Simulation summary

## Sn₃In₂Ag₃ (R-3m)
MACE-MPA-0 (machine-learned potential) results
V/N: 24 Å³ per atom

## Rh₇Au (Fm-3m), uniaxial strain ∥ [110]: -1.2%
HSE results
calculated band gap E_g: 0.0 eV

## GaIn₄As₃P₂ (Imm2)
GGA-PBEsol results
N(E) within ~0.2 eV of E_F: 0.540 states/eV per atom

## Pd₄MoTi (C2/m)
MACE-MPA-0 (machine-learned potential) results
V/N: 15 Å³ per atom

## BaAs₃ (C2/m), uniaxial strain ∥ [001]: +2%
PET-OMAD-S (machine-learned potential) results
V/N: 27 Å³ per atom

## Be₃HgS₃Te (R3m)
GGA-PBEsol results
remark: without LO-TO splitting
maximum zone-center phonon frequency (no LO-TO splitting): 622 cm⁻¹

## LiAu2Al (Fm-3m)
HSE results
ΔH_f: -0.6 eV per atom

## K₄Cd₄As₂BiSb (I4mm), -2.4% (110) biaxial strain
AM05 results
V/N: 29 Å³ per atom

## Sc₃Y₃C₂ (C2/m), C2/m ordering, 61% unlike pairs
r²SCAN results
ΔH_f: -0.3 eV per atom

## Sn₅GaMg₄ (P4/mmm)
r2SCAN+rVV10 results
reflectance R at λ = 589 nm: 71.61 %
n at 589 nm: 2.523
589 nm extinction coefficient: 4.810
n at 193 nm: 0.227
193 nm extinction coefficient: 2.090

## wurtzite-stannite Cu₂MgSiSe₄
GGA-PBEsol results
m_h* (harmonic average over directions): 0.377 m_0

## Ni3AlZn2Ga (C2/m), -2.4% biaxial strain in the (010) plane, other dimensions held
PET-OMAD-S (machine-learned potential) results
strain-induced change in total energy: 16.43 meV atom⁻¹
mean in-plane stress (negative in compression): -9.104 GPa

## MnFe8Pt3 (P2/m)
PET-OMat-S (machine-learned potential) results
remark: not the ground state
softest optical mode frequency at q = 0 (negative if unstable): 43.06 cm⁻¹

## GaCuSr (P6₃/mmc)
HSEsol results
calculated band gap E_g: 0.0 eV

## Sn₅Ge₄Si₃ (P3m1)
PET-OMat-S (machine-learned potential) results
softest optical mode frequency at q = 0 (negative if unstable): 26.49 cm⁻¹

## CrCsAs₂S₇ (C2)
SevenNet-l3i5 (machine-learned potential) results
remark: not the ground state
ΔH_f: -0.4 eV per atom